Task: estimate the PBEsol result for SrZnPdGe<sub>2</sub> (No. 119) (at the lattice parameters of SrMgPdGe<sub>2</sub>).
Answer: electronic density of states near the Fermi level (within about 0.2 eV) 0.383 states/eV per atom, intraband plasma frequency ω<sub>p</sub> (isotropic average) 4.663 eV, Drude ħω_p (ab-plane component) 4.611 eV, c-axis Drude plasma frequency 4.764 eV, (ρλ)_avg over directions 16.32 10⁻¹⁶ Ω m² and ab-plane ρ × λ 16.91 10⁻¹⁶ Ω m²

Q: What does OFR2 give for BaLaAgO<sub>4</sub> (No. 107)?
A: The electronic density of states near the Fermi level (within about 0.2 eV) is 0.249 states/eV per atom.

Task: estimate the rMS-RPBEl result for LaPt<sub>4</sub>Zn<sub>2</sub> (No. 139).
Answer: electronic density of states near the Fermi level (within about 0.2 eV) 0.516 states/eV per atom

Task: estimate the TASK result for RbWF<sub>6</sub> (No. 148) (at the lattice parameters of RbCrF<sub>6</sub>) (remark: doubtful: the cells may be in different spin or electronic states, so their differences needn't come from the stated change).
Answer: electronic density of states near the Fermi level (within about 0.2 eV) 1.399 states/eV per atom

Task: estimate the r2SCAN result for MoNbAl<sub>2</sub> (No. 123) (at the lattice parameters of TiNbAl<sub>2</sub>).
Answer: electronic density of states near the Fermi level (within about 0.2 eV) 0.660 states/eV per atom, intraband plasma frequency ω<sub>p</sub> (isotropic average) 6.532 eV, Drude ħω_p (ab-plane component) 6.702 eV, c-axis Drude plasma frequency 6.177 eV, (ρλ)_avg over directions 8.105 10⁻¹⁶ Ω m² and ab-plane ρ × λ 7.421 10⁻¹⁶ Ω m²

Q: What does r²SCAN+rVV10 give for Cd<sub>2</sub>Pb<sub>2</sub>BiAs<sub>3</sub> (No. 5)?
A: The electronic density of states near the Fermi level (within about 0.2 eV) is 0.065 states/eV per atom.

Task: estimate the HSE06 result for SbTeO (No. 139).
Answer: electronic density of states near the Fermi level (within about 0.2 eV) 0.083 states/eV per atom

Q: What does r2SCAN give for AlBAsSb (Pmm2) (-1% biaxial strain in the (001) plane)?
A: The electronic density of states near the Fermi level (within about 0.2 eV) is 0.041 states/eV per atom, the strain energy is 2.030 meV atom⁻¹ and the avg. in-plane stress (+ = tension) is -1.554 GPa.